compound  space group  method  result
manganese hafnium titanium oxide MnHfTiO6  P42nm, no. 102  r2SCAN+U  highest spin moment in any atom-centred sphere 2.62 μ_B; ΔE (lowest non-altermagnetic order minus lowest altermagnetic order) -4.6 meV per magnetic atom
lithium chromium vanadium oxide Li3CrV4O8  C2/m, no. 12  r2SCAN+U  average volume per atom 9.1 Å^3/atom
Y-Ni-Ga-Al compound YNiGa3Al  Cmcm, no. 63  r2SCAN  intraband plasma frequency 4.68 eV; √⟨v_F²⟩ 6.84 ×10⁵ m/s; figure of merit ρ_0λ 16.4 ×10⁻¹⁶ Ω m²; smallest principal plasma frequency 3.27 eV; maximum plasma frequency 5.25 eV; resistivity–mean free path product along the best axis 13.3 ×10⁻¹⁶ Ω m²
cubic ruthenium diselenide  -  r2SCAN shifted to the HSE06 gap  n_∞ 3.79; electronic dielectric constant 14.4; refractive index at a wavelength of 589 nm 4.54; direct absorption edge (α = 1 μm⁻¹) 1.84 eV; computed absorption onset relative to the band gap 0.58 eV; direct absorption edge (α = 10 μm⁻¹) 2.40 eV
Sr2CuPtO6  I4/m  r2SCAN+U  main component V_zz of the EFG tensor at Sr -4.52 ×10²¹ V/m²; Sr quadrupolar asymmetry parameter η_Q 0.00; magnitude of the Sr quadrupole coupling constant 33.3 MHz; highest Sr NQR frequency 5.55 MHz; main component V_zz of the EFG tensor at Cu -15.3 ×10²¹ V/m²; Cu quadrupolar asymmetry parameter η_Q 0.00
Ag4Au3In2  P-1  r2SCAN  absorption cross section per unit volume of a small sphere in water from 400 to 700 nm 18 μm²/μm³; absorption cross section per unit volume of a small sphere in water from 700 to 1350 nm 2.2 μm²/μm³
LaTaO3(TeO3)  P-1, no. 2  HSE06  computed band-gap energy 4.91 eV
lanthanum copper telluride LaCuTe2  P21/c, no. 14  r2SCAN+rVV10  ΔH_f -1.13 eV/atom